## amorphous Ga-Zn-O with Ga:Zn = 1:1, Zn atom (bonded to 4 O; 3.84 Å from the defect) at an O vacancy holding one H (charge -1; as H on metal; the missing O was bonded to 2 Ga and 2 Zn; nearest metals Ga at 1.5 Å, Ga at 1.6 Å, Zn at 1.9 Å, Zn at 2.4 Å and Zn at 2.9 Å)
DFT (r2SCAN) results
remark: such values missed their lab check; a learned potential made the glass; metals trap two of the electrons, and in HSE06 such forms are almost never as stable as charge +1
⁶⁷Zn C_Q: -21.7 MHz
quadrupolar asymmetry parameter ηQ: 0.60

## amorphous indium gallium zinc oxide with an atomic ratio of In:Ga:Zn = 1:3:2, Zn atom (bonded to 5 O at 2.01 to 2.25 Å), defect-free quenched configuration #4
LAK on r²SCAN geometries results
remark: such values missed their lab check; a learned potential made the glass; the sign means little, as η is near 1
⁶⁷Zn C_Q: 20.7 MHz

## amorphous indium gallium zinc oxide with an atomic ratio of In:Ga:Zn = 5:1:6, Zn atom (bonded to 4 O; 3.75 Å from the defect) at an O vacancy (charge +2; the missing O was bonded to 1 In and 3 Zn; nearest metals Zn at 1.8 Å, Zn at 2.4 Å, Zn at 2.5 Å, Zn at 2.9 Å and In at 3.2 Å)
HSE06 on r²SCAN geometries results
remark: such values missed their lab check; a learned potential made the glass
⁶⁷Zn C_Q: 13.6 MHz

## amorphous indium gallium zinc oxide with an atomic ratio of In:Ga:Zn = 1:1:4, Zn atom (bonded to 4 O; 2.65 Å from the defect) at interstitial H (charge +1; as a hydroxyl; nearest metals In at 2.5 Å, Zn at 2.5 Å, Zn at 2.5 Å, Zn at 2.7 Å and In at 2.8 Å)
HSE06 on r²SCAN geometries results
remark: such values missed their lab check; a learned potential made the glass; includes a lasting rearrangement of the glass
⁶⁷Zn C_Q: 22.5 MHz

## amorphous InGaZnO4, Zn atom (bonded to 4 O at 1.93 to 2.01 Å), defect-free, quenched sample 2
r²SCAN with semicore states results
remark: such values missed their lab check; a learned potential made the glass
⁶⁷Zn C_Q: 22.8 MHz

## amorphous In-Zn-O with In:Zn = 1:3, Zn atom (bonded to 4 O; to 5 O without the defect; 2.60 Å from the defect) at an O vacancy holding one H (charge +1; as H on metal; the missing O was bonded to 2 In and 2 Zn; nearest metals Zn at 1.8 Å, In at 2.2 Å, In at 2.4 Å, Zn at 2.6 Å and Zn at 3.0 Å)
DFT (r2SCAN) results
remark: such values missed their lab check; a learned potential made the glass
⁶⁷Zn C_Q: 23.0 MHz
quadrupolar asymmetry parameter ηQ: 0.12

## amorphous indium gallium zinc oxide with an atomic ratio of In:Ga:Zn = 1:1:2, Zn atom (bonded to 4 O at 1.90 to 2.03 Å), defect-free quenched configuration #4
DFT (r2SCAN) results
remark: such values missed their lab check; a learned potential made the glass; the sign means little, as η is near 1
⁶⁷Zn C_Q: -18.9 MHz
quadrupolar asymmetry parameter ηQ: 0.97

## amorphous indium gallium zinc oxide with an atomic ratio of In:Ga:Zn = 2:1:2, Zn atom (bonded to 4 O; 3.57 Å from the defect) at an O vacancy (charge +2; the missing O was bonded to 1 In and 2 Ga; nearest metals Ga at 2.6 Å, In at 2.7 Å, Ga at 2.8 Å, Zn at 3.3 Å and Ga at 3.3 Å)
LAK on r²SCAN geometries results
remark: such values missed their lab check; a learned potential made the glass
⁶⁷Zn C_Q: -11.0 MHz

## amorphous In-Zn-O with In:Zn = 1:1, Zn atom (bonded to 5 O; 2.77 Å from the defect) at interstitial H (charge -1; as a hydroxyl; nearest metals In at 2.3 Å, In at 2.7 Å, Zn at 2.8 Å, In at 2.8 Å and Zn at 3.0 Å)
DFT (r2SCAN) results
remark: such values missed their lab check; a learned potential made the glass; it may ionize in a larger cell; metals trap two of the electrons, and in HSE06 such forms are almost never as stable as charge +1; includes a lasting rearrangement of the glass
⁶⁷Zn C_Q: -10.7 MHz
quadrupolar asymmetry parameter ηQ: 0.67

## amorphous Ga-Zn-O with Ga:Zn = 1:5, Zn atom (bonded to 4 O; 3.05 Å from the defect) at interstitial H (charge +1; as a hydroxyl; nearest metals Zn at 2.4 Å, Zn at 2.5 Å, Zn at 2.5 Å, Zn at 2.6 Å and Zn at 2.6 Å)
DFT (r2SCAN) results
remark: such values missed their lab check; a learned potential made the glass
⁶⁷Zn C_Q: -18.4 MHz
quadrupolar asymmetry parameter ηQ: 0.75

## amorphous In-Ga-Zn oxide (In:Ga:Zn = 3:1:2), Zn atom (bonded to 4 O at 1.95 to 2.04 Å), defect-free, quenched sample 1
LAK on r²SCAN geometries results
remark: such values missed their lab check; a learned potential made the glass
⁶⁷Zn C_Q: -15.5 MHz

## amorphous Ga-Zn-O with Ga:Zn = 1:2, Zn atom (bonded to 4 O; 3.26 Å from the defect) at interstitial H (charge -1; as a hydroxyl; nearest metals Zn at 2.5 Å, Zn at 2.7 Å, Zn at 2.8 Å, Ga at 2.9 Å and Ga at 3.0 Å)
DFT (r2SCAN) results
remark: such values missed their lab check; a learned potential made the glass; it may ionize in a larger cell; metals trap two of the electrons, and in HSE06 such forms are almost never as stable as charge +1
⁶⁷Zn C_Q: 23.2 MHz
quadrupolar asymmetry parameter ηQ: 0.75

## amorphous In-Ga-Zn oxide (In:Ga:Zn = 4:2:3), Zn atom (bonded to 5 O at 1.99 to 2.17 Å), defect-free, quenched sample 2
r²SCAN with semicore states results
remark: such values missed their lab check; a learned potential made the glass
⁶⁷Zn C_Q: 17.5 MHz

## amorphous indium gallium zinc oxide with an atomic ratio of In:Ga:Zn = 1:2:1, Zn atom (bonded to 4 O; 3.62 Å from the defect) at an O vacancy holding two H (charge +2; as one H on metal and a hydroxyl; the missing O was bonded to 1 In, 2 Ga and 1 Zn; nearest metals Ga at 1.7 Å, Ga at 2.2 Å, In at 2.4 Å, Zn at 2.5 Å and Zn at 3.6 Å)
LAK on r²SCAN geometries results
remark: such values missed their lab check; a learned potential made the glass
⁶⁷Zn C_Q: -21.7 MHz

## amorphous indium gallium zinc oxide with an atomic ratio of In:Ga:Zn = 2:1:1, Zn atom (bonded to 4 O; 3.05 Å from the defect) at interstitial H (charge -1; as H on metal; nearest metals In at 1.8 Å, In at 2.3 Å, Zn at 2.4 Å, Zn at 3.0 Å and Zn at 3.1 Å)
HSE06 on r²SCAN geometries results
remark: such values missed their lab check; a learned potential made the glass; usually not the lowest form at this charge
⁶⁷Zn C_Q: -20.2 MHz

## amorphous In-Zn oxide (In:Zn = 1:2), Zn atom (bonded to 4 O; 3.87 Å from the defect) at an O vacancy holding one H (charge -1; as H on metal; the missing O was bonded to 4 In; nearest metals In at 1.9 Å, In at 2.2 Å, In at 2.3 Å, In at 2.7 Å and Zn at 2.9 Å)
LAK on r²SCAN geometries results
remark: such values missed their lab check; a learned potential made the glass; it may ionize in a larger cell; metals trap two of the electrons, and in HSE06 such forms are almost never as stable as charge +1
⁶⁷Zn C_Q: -17.2 MHz

## amorphous In-Ga-Zn oxide (In:Ga:Zn = 1:3:6), Zn atom (bonded to 4 O; 3.02 Å from the defect) at interstitial H (charge -1; as H on metal; nearest metals Zn at 1.6 Å, Zn at 1.7 Å, Zn at 2.7 Å, Zn at 3.0 Å and Zn at 3.0 Å)
LAK on r²SCAN geometries results
remark: such values missed their lab check; a learned potential made the glass; usually not the lowest form at this charge; the sign means little, as η is near 1
⁶⁷Zn C_Q: -27.1 MHz

## amorphous In-Zn-O with In:Zn = 1:5, Zn atom (bonded to 4 O at 1.91 to 1.98 Å) (the higher in coupling of 2 such), defect-free quenched configuration #2
LAK on r²SCAN geometries results
remark: such values missed their lab check; a learned potential made the glass
⁶⁷Zn C_Q: 26.5 MHz

## amorphous Ga-Zn-O with Ga:Zn = 2:1, Zn atom (bonded to 4 O at 1.93 to 2.15 Å), defect-free quenched configuration #2
HSE06 on r²SCAN geometries results
remark: such values missed their lab check; a learned potential made the glass
⁶⁷Zn C_Q: 25.5 MHz

## amorphous In-Ga-Zn oxide (In:Ga:Zn = 2:2:1), Zn atom (bonded to 4 O at 1.92 to 2.13 Å), defect-free, quenched sample 8
LAK on r²SCAN geometries results
remark: such values missed their lab check; a learned potential made the glass
⁶⁷Zn C_Q: 29.5 MHz